DFT results

compound & space group & case & theory & remark & result \\
\hline
zincblende cadmium telluride & - & Zn_i center, under the most favourable growth conditions for the dopant, Δμ_Zn = -0.04 eV relative to the elemental phase & r2SCAN+rVV10 with HSE06 band edges & a lower state may be missing; not checked against measurements & formation energy in the +2 charge state with the Fermi level at the valence band maximum -0.52 eV; formation energy in the +1 charge state with the Fermi level at the valence band maximum 0.65 eV; formation energy in the 0 charge state with the Fermi level at the valence band maximum 1.81 eV; formation energy with the Fermi level at midgap 1.06 eV \\
ordered Mg0.75Cd0.25Te & P-43m & C_Cd center, ordered alloy, chemical potentials referenced to the elemental phases & HSE & not checked against measurements & formation energy in the -2 charge state with the Fermi level at the valence band maximum 11.01 eV \\